Calculated properties

1. O interstitial near the amorphous HfO2/amorphous In3GaZn2O8 interface, z = 5.4 Å into a-In3GaZn2O8 (z = 0 at interface 2), nearest bonded atoms 2 O at q = +2, 2 In and 1 Zn at q = -2: TASK (remark: one site in one model; one charge is only metastable; the glass itself may hold the carrier; its depth differs with its charge; the same calculation in HSE06 missed its lab check) +2/+1 trap level above the valence band edge of amorphous In3GaZn2O8 -0.18 eV, +2/0 trap level above the valence band edge of amorphous In3GaZn2O8 -0.29 eV, +1/0 trap level above the valence band edge of amorphous In3GaZn2O8 -0.40 eV
2. N on O's site with added H near the interface of amorphous Al2O3 on amorphous In3GaZn2O8, 6.9 Å into the amorphous In3GaZn2O8 from interface 1: r2SCAN (remark: one site in one model; a metastable level in HSE06; the glass itself may hold the carrier; its depth differs with its charge; the same calculation in HSE06 missed its lab check) +2/+1 trap level above the valence band edge of amorphous In3GaZn2O8 0.42 eV